Calculated properties

compound	symmetry	functional	remark	energy of mixing from SnSi2Ge3 and PbSi2Ge3 in the Imm2 structure [meV/atom]
Ge6PbSi4Sn	Cm, #8	TPSS	doubtful: it includes the strain energy of another functional's geometry	1.493